First-principles data

We ran rVV10 on C26H12Cl4GaSe14 (P21/m) and found that its ΔEf is 0.1 eV atom⁻¹. We ran mBEEF on Nb2AgCo3 (R-3m) (remark: doubtful: it includes the strain energy of another functional's geometry) and found that its ΔEf is 0.3 eV atom⁻¹. We ran MACE-MPA-0 (machine-learned potential) on Cu2HgPbSe2Te2 (C2) and found that its ΔEf is -0.2 eV atom⁻¹. When KNaSe (P4/nmm) is calculated with r2SCAN, the ΔEf is -1.3 eV atom⁻¹. We ran OFR2 on CaMg5GaSn (C2/c) and found that its ΔEf is -0.2 eV atom⁻¹. When CsGaSe2 (C2/c) is calculated with HSE06 (remark: doubtful: it includes the strain energy of another functional's geometry), the ΔEf is -1.1 eV atom⁻¹. We ran PBEsol on Sc3As4 (I-43d) and found that its ΔEf is -1.0 eV atom⁻¹. When Li2GeSe3 (Imm2) is calculated with HSE06 (remark: doubtful: it includes the strain energy of another functional's geometry), the ΔEf is -0.9 eV atom⁻¹. We ran r2SCAN on Hf3GeO (Cmcm) and found that its ΔEf is -1.5 eV atom⁻¹. We ran PET-OMat-S (machine-learned potential) on PbCdZnSe3 (P3m1) and found that its ΔEf is -0.5 eV atom⁻¹. When HfZr7C4N (R3m) is calculated with HSE06, the ΔEf is -1.0 eV atom⁻¹. When MnFe8Pt2Ni (Pmm2) is calculated with HSE06 (remark: doubtful), the ΔEf is -0.2 eV atom⁻¹. We ran LAK on MgHg2Te3 (P-3m1) (remark: doubtful: it includes the strain energy of another functional's geometry) and found that its ΔEf is -0.1 eV atom⁻¹. When Y2Ag2ZrSnS8 (C2/m) is calculated with r2SCAN, the ΔEf is -1.4 eV atom⁻¹. When SrZrN2 (R-3m) is calculated with WC (remark: doubtful: it includes the strain energy of another functional's geometry), the ΔEf is -1.5 eV atom⁻¹. We ran revTPSS on Cs2AgAuCl5F (Fmm2) (remark: doubtful: it includes the strain energy of another functional's geometry) and found that its ΔEf is -1.2 eV atom⁻¹.